Calculated properties

crystal & space group & functional & remark & result \\
\hline
Hf3ZrTi2N6 & Pm & PET-OMat-S (machine-learned potential) & - & VRH shear modulus G 139.3 GPa; Hill-averaged Young's modulus 352.0 GPa; Γ-point frequency of the computational cell's topmost phonon branch 565.7 cm-1; alloy formation enthalpy from the P2/m parent compounds HfTiN2 and HfZrN2 10.49 meV atom⁻¹; Poisson's ratio ν_H in the Hill approximation 0.264; polycrystalline longitudinal elastic wave velocity v_l 6.580 km/s \\
ordered Sn1.5Ge0.5C & P3m1 & GGA-PBE & doubtful: it includes the strain energy of another functional's geometry & E_form 0.85 eV/atom \\